{"formula": "interstitial H in amorphous In-Ga-Zn oxide (In:Ga:Zn = 2:1:3)", "case": "162-atom sample no. 7, Fermi level at the conduction band minimum, against ½H2", "xc": "HISS", "remark": "a learned potential made the glass; not checked against measurements", "ΔEf of the most stable configuration among the sites, q = +1 [eV]": -0.74, "E_form at the most stable site (q = -1, hydride only for q = -1) [eV]": 0.53}
{"formula": "gaseous PtO", "case": "name: platinum monoxide", "xc": "binary-encounter-Bethe (BEB) theory on Hartree-Fock orbitals with an ωB97M-V threshold", "remark": "not checked against measurements; Hartree-Fock's electronic state may differ from DFT's", "peak electron-impact total ionization cross section (TICS) [Å²]": 7.37, "electron energy at the ionization cross section maximum [eV]": 81}
{"formula": "ScAl₇N₈", "sg": "Cm", "case": "Mo dopant on a Sc site, chemically ordered alloy, growth conditions giving the lowest formation energy, Δμ(Mo) = -0.07 eV, Δμ(Sc) = -3.33 eV with respect to elemental Mo and Sc", "xc": "r2SCAN with HSE06 band edges", "remark": "the host itself is unstable; the chemical potentials are unsure; not checked against measurements", "defect formation energy at the valence band maximum (q = +2) [eV]": -3.93, "defect formation energy at the valence band maximum (q = +1) [eV]": -1.84, "defect formation energy at the valence band maximum (q = 0) [eV]": 2.25, "defect formation energy at the valence band maximum (q = -1) [eV]": 7.05, "defect formation energy at the valence band maximum (q = -2) [eV]": 12.03, "formation energy (EF = Eg/2) [eV]": 0.83}
{"formula": "hydroxylated monoclinic HfO2(-111), with 2.3 terminal OH and 2.3 bridging OH per nm²", "case": "reaction O-H* + AlCl3 → O-AlCl2* + HCl (first ligand exchange), slab area 1.31 nm² per cell", "xc": "r2SCAN+rVV10", "remark": "other bonds change too; the saddle covers only part of the step; the saddle may be that of another motion", "saddle-point distance R(H···Cl) of the bond formed in the reaction [angstrom]": 2.08, "saddle-point distance R(Al···O) of the bond formed in the reaction [angstrom]": 3.21, "saddle-point distance R(O···H) of the bond broken in the reaction [angstrom]": 0.97, "saddle-point distance R(Al···Cl) of the bond broken in the reaction [angstrom]": 2.15}